Computed values

According to GGA-PBEsol, the Σ5 (210) symmetric tilt grain boundary about the [001] axis in L12 Al3Sc, with Ta substituting for Sc (GB solute coverage = 0.89 atoms nm⁻²) (remark: not checked against measurements) has a segregation energy from the same sort of site in bulk Al3Sc (negative if bound) at the most stable site of -0.14 eV.